DFT results

Within r2SCAN+rVV10 shifted to the HSE06 gap, Na₂Ca₃CeSe₆ (No. 12) is found to have an index of refraction along b at a wavelength of 589 nm of 2.71, a refractive index at 589 nm in a direction 9° from the a axis of 2.74 and a refractive index n for 589 nm light polarised almost normal to the a–b plane of 2.89.

RbNaCeCl₆ (No. 163) was studied in r2SCAN+rVV10 shifted to the HSE06 gap, where its ordinary refractive index at 589 nm equals 1.75 and its refractive index nc at 589 nm equals 1.74.

Cs2ZnCrS4 (Fddd) was studied in r2SCAN+rVV10 shifted to the HSE06 gap, where its refractive index na at 589 nm equals 2.40, its index of refraction along b at a wavelength of 589 nm equals 2.22 and its refractive index nc at 589 nm equals 2.20.

Within r2SCAN shifted to the HSE06 gap, InTiNbO₆ (No. 163) is found to have an ordinary refractive index at 589 nm of 2.36 and a refractive index nc at 589 nm of 2.18.

Na₂Cu₂ThSe₄ (No. 12) was studied in r2SCAN shifted to the HSE06 gap, where its index of refraction at 589 nm for light polarized 35° from the c-axis equals 2.70, its index of refraction along b at a wavelength of 589 nm equals 2.92 and its refractive index at 589 nm in a direction 11° from the a axis equals 2.98.

Within r2SCAN shifted to the HSE06 gap, Li₂SrSiS₄ (No. 121) is found to have an ordinary refractive index at 589 nm of 2.17 and a refractive index nc at 589 nm of 2.16.

Na2(HPO3F)2·5H2O (C2/c) was studied in r2SCAN+rVV10 shifted to the HSE06 gap, where its refractive index n for 589 nm light polarised almost normal to the a–b plane equals 1.43, its index of refraction along b at a wavelength of 589 nm equals 1.44 and its refractive index at 589 nm in a direction 10° from the a axis equals 1.46.

Within r2SCAN+U shifted to the HSE06 gap, LiV₂O₅ (No. 31) is found to have a refractive index na at 589 nm of 2.11, an index of refraction along b at a wavelength of 589 nm of 2.20 and a refractive index nc at 589 nm of 2.70.

Within r2SCAN+rVV10 shifted to the HSE06 gap, C₁₃H₁₄N₃O₄P (No. 5) is found to have an index of refraction at 589 nm for light polarized 22° from the c-axis of 1.57, an index of refraction along b at a wavelength of 589 nm of 1.93 and a refractive index at 589 nm in a direction 42° from the a axis of 2.20.

Bi₁₄MoO₂₄ (No. 1) was studied in r2SCAN shifted to the HSE06 gap + SOC, where its refractive index at 589 nm for light polarized at 15° to b equals 2.43, its refractive index at 589 nm in a direction 6° from the a axis equals 2.43 and its index of refraction at 589 nm for light polarized 22° from the c-axis equals 2.45.

Within r2SCAN+U+rVV10 shifted to the HSE06 gap, Mn(NH3)2Cl2 (C2/m) is found to have a refractive index at 589 nm in a direction 11° from the a axis of 1.66, an index of refraction along b at a wavelength of 589 nm of 1.72 and an index of refraction at 589 nm for light polarized 11° from the c-axis of 1.74.

Within r2SCAN+rVV10 shifted to the HSE06 gap, ordered Sn₀.₅Ge₀.₅S₂ (No. 12) is found to have a refractive index at 589 nm for light polarized almost perpendicular to the bc plane of 2.93, an index of refraction along b at a wavelength of 589 nm of 3.05 and an index of refraction at 589 nm for light polarized 6° from the c-axis of 3.07.

Within r2SCAN shifted to the HSE06 gap + SOC, Ba₃Bi₂O₆ (No. 139) is found to have an ordinary refractive index at 589 nm of 2.68 and a refractive index nc at 589 nm of 2.38.

Within r2SCAN shifted to the HSE06 gap, La₃LuBeS₇ (No. 173) is found to have an ordinary refractive index at 589 nm of 2.63 and a refractive index nc at 589 nm of 2.65.

CdIn₂CrCl₆ (No. 87) was studied in r2SCAN+U+rVV10 shifted to the HSE06 gap, where its ordinary refractive index at 589 nm equals 2.05 and its refractive index nc at 589 nm equals 2.13.

KSbI4 (C2/m) was studied in r2SCAN+rVV10 shifted to the HSE06 gap, where its index of refraction at 589 nm for light polarized 29° from the c-axis equals 2.70, its refractive index at 589 nm in a direction 43° from the a axis equals 2.84 and its index of refraction along b at a wavelength of 589 nm equals 2.85.